Simulation summary

r2SCAN+rVV10 with HSE06 band edges run on ZrSe₃ (P2₁/m), hydrogen interstitial (remark: further charges may be stable) finished: zero-phonon energy for hole capture at a centre of charge -1 = 0.87 eV, structural relaxation energy after a defect of charge -1 captures a hole = 0.34 eV, vertical emission energy for radiative hole capture by the -1 state = 0.53 eV, PL band width W(300 K) for hole capture by the -1 state = 0.32 eV
DFT-r2SCAN run on (101)-oriented SnGaMn surface (I4/mmm), top layer half a layer of Ga, then half a layer of Mn, half a layer of Ga and Sn finished: isotropic surface stress f (tensile positive) = 0.6 N/m